DFT results

| Compound | Case | Method | Remark | Segregation energy from the same sort of site in bulk CoSi2 (negative if bound) (most stable site) [eV] |
|---|---|---|---|---|
| Ni substituting for Si at the Σ11 (113)[1-10] symmetric tilt grain boundary in fluorite CoSi2 | 1.07 solutes per nm² of boundary | r²SCAN | not checked against measurements | -1.45 |